Computed values

* beta-NaN3, neutral Na vacancy, nitrogen-rich, 32 atoms/cell: r²SCAN formation energy 3.79 eV
* SrAlVO5 in C2/c, neutral V vacancy, 32-atom cell, from the pure elements: GAM (remark: doubtful: it includes the strain energy of another functional's geometry) formation energy 10.95 eV
* SrGe2I6, neutral I vacancy (next to 3 Ge) in a sheet, supercell size: 27 atoms, reference: pure elements: PBEsol formation energy 2.59 eV
* Y3Pt12Ga in P4/mmm, no. 123, neutral H interstitial, supercell size: 32 atoms, reference: pure elements: r²SCAN formation energy -0.03 eV
* W2Ru3Ir3 in P-6m2, no. 187, neutral Ir vacancy, supercell size: 24 atoms, reference: pure elements: r²SCAN+SOC (remark: doubtful: it includes the strain energy of another functional's geometry) formation energy 3.65 eV
* Ga5AlAs5Sb in Pm, no. 6, neutral O interstitial, supercell size: 24 atoms, reference: pure elements: r²SCAN+D3(BJ)-ATM (remark: doubtful: it includes the strain energy of another functional's geometry) formation energy -1.76 eV
* La5Ir2Sn in Fmmm, no. 69, neutral La vacancy (3-fold site), supercell size: 32 atoms, reference: pure elements: HSE06 (remark: doubtful: it includes the strain energy of another functional's geometry) formation energy 1.51 eV
* TlAlI4 in P21/c, no. 14, neutral I vacancy (site 2 of 4), supercell size: 24 atoms, reference: pure elements: r²SCAN formation energy 2.81 eV
* Y8SiTe3Se3 in R-3m, neutral Si interstitial, 30-atom cell, from the pure elements: HSE06 (remark: doubtful: it includes the strain energy of another functional's geometry) formation energy -2.67 eV
* β-BiI, neutral I vacancy (site 1 of 2), bismuth-rich, 24 atoms/cell: rev-vdW-DF2 formation energy 1.26 eV
* MgCd6Se3Te4 in R3m, no. 160, neutral Te vacancy (site 1 of 4), supercell size: 42 atoms, reference: pure elements: r²SCAN+D4 formation energy 2.76 eV
* KSrRhH6 in F-43m, no. 216, neutral Rh vacancy, supercell size: 36 atoms, reference: pure elements: PET-OMat-S+D3(BJ) (machine-learned potential) (remark: doubtful) formation energy 3.86 eV
* ordered MoS1.25Se0.25Te0.5 in Pm, no. 6, neutral Li interstitial, supercell size: 24 atoms, reference: pure elements: HSE06+D3(BJ) (remark: doubtful: it includes the strain energy of another functional's geometry) formation energy -1.22 eV
* CdSb6S8I4 in P-1, no. 2, neutral Sb vacancy (site 2 of 3), supercell size: 38 atoms, reference: pure elements: PBEsol (remark: doubtful: this method may have relaxed the cell to another structure than the given one) formation energy 2.46 eV
* ordered LaNiGe0.5Si0.5 in P4mm, no. 99, neutral Ge-on-Si antisite, supercell size: 24 atoms, reference: pure elements: rev-vdW-DF2 (remark: doubtful: it includes the strain energy of another functional's geometry) formation energy -0.01 eV
* ScNi4Cu in F-43m, neutral Ni vacancy, 24-atom cell, from the pure elements: MACE-MPA-0 (machine-learned potential) formation energy 1.45 eV
* MgInGaTe4 in I-4, no. 82, neutral Ga-on-In antisite, supercell size: 35 atoms, reference: pure elements: PET-MAD-S 1.6+D3(BJ) (machine-learned potential) formation energy 0.18 eV
* Ti6CN in P-31c, no. 163, neutral C vacancy, supercell size: 48 atoms, reference: pure elements: optPBE-vdW (remark: doubtful: it includes the strain energy of another functional's geometry) formation energy 1.97 eV
* IrCoNiAl3 in Amm2, neutral Al vacancy (next to 6 Al, 2 Co, 2 Ir and 4 Ni), 24-atom cell, from the pure elements: r²SCAN formation energy 3.01 eV
* α-Sr2CuB2O6, neutral O vacancy (site 2 of 3), supercell size: 44 atoms, reference: pure elements: SevenNet-l3i5 (machine-learned potential) formation energy 3.48 eV
* YZnPS, neutral Zn vacancy in a sheet, supercell size: 32 atoms, reference: pure elements: PBEsol formation energy 1.96 eV
* Cu3VS2Te2 in Cmm2, no. 35, neutral vanadium-on-Te antisite, supercell size: 32 atoms, reference: pure elements: AM05 (remark: doubtful: it includes the strain energy of another functional's geometry) formation energy 4.87 eV
* Zr4Ru7Ge6 in Im-3m, no. 229, neutral Zr vacancy, supercell size: 34 atoms, reference: pure elements: PET-OMat-S (machine-learned potential) formation energy 4.04 eV
* Na2MnSnSe4 in P-4, no. 81, neutral Na vacancy (site 1 of 2), supercell size: 32 atoms, reference: pure elements: PET-OMat-S (machine-learned potential) formation energy 2.11 eV
* SrCa3Zn2 in P4mm, neutral Sr vacancy, 24-atom cell, from the pure elements: r²SCAN formation energy 1.53 eV
* YRhAl5 in P4/mmm, no. 123, neutral Y-on-Al antisite (11-fold site), supercell size: 56 atoms, reference: pure elements: mBEEF (remark: doubtful: it includes the strain energy of another functional's geometry) formation energy 1.39 eV
* Zr4AlAs in P4/mcc, no. 124, neutral Zr vacancy, supercell size: 24 atoms, reference: pure elements: r²SCAN formation energy 3.78 eV
* ordered HfSnS2.5Se1.5 in Pm, no. 6, neutral Se vacancy (site 3 of 3), supercell size: 24 atoms, reference: pure elements: optB86b-vdW (remark: doubtful: it includes the strain energy of another functional's geometry) formation energy 3.72 eV
* FrKCl2 in R-3m, no. 166, neutral Li interstitial, supercell size: 28 atoms, reference: pure elements: PBEsol formation energy 1.43 eV
* ordered Mg0.25Cd0.75O in Cmmm, no. 65, neutral Mg vacancy, supercell size: 32 atoms, reference: pure elements: PET-OMat-S (machine-learned potential) formation energy 6.35 eV
* ZnAl4O7 in C2/c, no. 15, neutral H interstitial, supercell size: 48 atoms, reference: pure elements: PBEsol formation energy 2.17 eV
* Mn2SCl2 in C2/m, no. 12, neutral Cl-on-S antisite, supercell size: 30 atoms, reference: pure elements: r²SCAN+rVV10 formation energy 1.11 eV